Simulation summary

Within r2SCAN molecular dynamics, the recoil ejection of S from the surface of initially bare Cu(110), then modified (added S: 16.7 per nm²) (kick along the outward normal to the S atom, which has 4 S-Cu bonds to the surface and is outermost, 0.72 nm² cell at 0 K, one trajectory after a recoil of 5.734 eV) is found to have a maximum force opposing ejection of the S atom of 3.05 eV/Å, an outward z-displacement of S at max. force of 1.14 Å, a θ_exit (from the surface normal, as the S comes clear) of 30 degrees, a surface-parallel component of the S kinetic energy at escape of 0.07 eV, a slab kinetic energy as the S atom clears the surface of 0.42 eV and a max. displacement in the slab as the S gets clear of 0.39 Å.